{"compound": "Rh2YSi2", "space_group": "I4/mmm, #139", "method": "r²SCAN", "remark": "not checked against measurements", "SF, summed over both spins [Å⁻²]": 19.6, "Fermi velocity averaged over the Fermi surface [×10⁵ m/s]": 5.95, "Fermi-level DOS per atom [states/(eV atom)]": 0.454}
{"compound": "B2 AlRu", "space_group": "Pm-3m, #221", "method": "RPBE", "remark": "not checked against measurements", "SF, summed over both spins [Å⁻²]": 53.5, "Fermi velocity averaged over the Fermi surface [×10⁵ m/s]": 6.68, "Fermi-level DOS per atom [states/(eV atom)]": 0.856}
{"compound": "InPtLi2", "space_group": "F-43m, #216", "method": "HSE", "remark": "not checked against measurements", "SF, summed over both spins [Å⁻²]": 32.8, "Fermi velocity averaged over the Fermi surface [×10⁵ m/s]": 11.2, "Fermi-level DOS per atom [states/(eV atom)]": 0.305}
{"compound": "ScRh3", "space_group": "Pm-3m", "method": "RPBE", "remark": "not checked against measurements", "SF, summed over both spins [Å⁻²]": 40.2, "Fermi velocity averaged over the Fermi surface [×10⁵ m/s]": 4.87, "Fermi-level DOS per atom [states/(eV atom)]": 1.02}
{"compound": "RuLu", "space_group": "Pm-3m, #221", "method": "HSE", "remark": "not checked against measurements", "SF, summed over both spins [Å⁻²]": 39.7, "Fermi velocity averaged over the Fermi surface [×10⁵ m/s]": 9.73, "Fermi-level DOS per atom [states/(eV atom)]": 0.469}
{"compound": "Heusler InAg2Li", "space_group": "Fm-3m, #225", "method": "GGA-PBEsol", "remark": "not checked against measurements", "SF, summed over both spins [Å⁻²]": 32.8, "Fermi velocity averaged over the Fermi surface [×10⁵ m/s]": 13.0, "Fermi-level DOS per atom [states/(eV atom)]": 0.274}
{"compound": "InCd3", "space_group": "Pm-3m, #221", "method": "LAK", "remark": "not checked against measurements; the lattice has imaginary phonons at 295 K in one or more functionals", "SF, summed over both spins [Å⁻²]": 36.2, "Fermi velocity averaged over the Fermi surface [×10⁵ m/s]": 16.1, "Fermi-level DOS per atom [states/(eV atom)]": 0.324}
{"compound": "CrB-type ScSi", "space_group": "Cmcm", "method": "LAK", "remark": "not checked against measurements", "SF, summed over both spins [Å⁻²]": 20.6, "Fermi velocity averaged over the Fermi surface [×10⁵ m/s]": 5.18, "Fermi-level DOS per atom [states/(eV atom)]": 0.468}
{"compound": "Al2IrLi", "space_group": "Fm-3m, #225", "method": "r2SCAN with spin–orbit coupling", "remark": "not checked against measurements", "SF, summed over both spins [Å⁻²]": 34.3, "Fermi velocity averaged over the Fermi surface [×10⁵ m/s]": 8.48, "Fermi-level DOS per atom [states/(eV atom)]": 0.376}
{"compound": "Pt2Mo", "space_group": "Immm, #71", "method": "HSE", "remark": "not checked against measurements; the lattice has imaginary phonons at 295 K in one or more functionals", "SF, summed over both spins [Å⁻²]": 35.5, "Fermi velocity averaged over the Fermi surface [×10⁵ m/s]": 7.36, "Fermi-level DOS per atom [states/(eV atom)]": 0.512}
{"compound": "AlB2-type ScB2", "method": "LAK", "remark": "not checked against measurements", "SF, summed over both spins [Å⁻²]": 28.4, "Fermi velocity averaged over the Fermi surface [×10⁵ m/s]": 6.85, "Fermi-level DOS per atom [states/(eV atom)]": 0.273}
{"compound": "L12 AuCu3", "space_group": "Pm-3m, #221", "method": "GGA-PBEsol", "remark": "not checked against measurements", "SF, summed over both spins [Å⁻²]": 32.2, "Fermi velocity averaged over the Fermi surface [×10⁵ m/s]": 10.2, "Fermi-level DOS per atom [states/(eV atom)]": 0.279}
{"compound": "RhSi", "space_group": "Pnma", "method": "r2SCAN with spin–orbit coupling", "remark": "not checked against measurements", "SF, summed over both spins [Å⁻²]": 10.4, "Fermi velocity averaged over the Fermi surface [×10⁵ m/s]": 3.64, "Fermi-level DOS per atom [states/(eV atom)]": 0.268}
{"compound": "fluorite-type PtAl2", "space_group": "Fm-3m", "method": "TASK", "remark": "not checked against measurements", "SF, summed over both spins [Å⁻²]": 37.2, "Fermi velocity averaged over the Fermi surface [×10⁵ m/s]": 11.8, "Fermi-level DOS per atom [states/(eV atom)]": 0.354}
{"compound": "Pt8Ti", "space_group": "I4/mmm, #139", "method": "HSE", "remark": "not checked against measurements; this method has a lower state, which isn't used", "SF, summed over both spins [Å⁻²]": 39.2, "Fermi velocity averaged over the Fermi surface [×10⁵ m/s]": 6.65, "Fermi-level DOS per atom [states/(eV atom)]": 0.776}
{"compound": "Ag5Ba", "space_group": "P6/mmm, #191", "method": "TASK", "remark": "not checked against measurements", "SF, summed over both spins [Å⁻²]": 20.5, "Fermi velocity averaged over the Fermi surface [×10⁵ m/s]": 9.11, "Fermi-level DOS per atom [states/(eV atom)]": 0.478}